cubic titanium iridium rhodium arsenide Ti4IrRh3As4 (space group P-43m, #215) / MN15-L / CBM effective mass 0.62 m_e